Calculated properties

Calculations on Hf2RhCu [P4/mmm, #123] with r2SCAN yield a mean Bader basin volume V_Bader of Hf of 14.2 Å3, a mean Bader basin volume V_Bader of Rh of 21.6 Å3 and a mean Bader basin volume V_Bader of Cu of 17.9 Å3.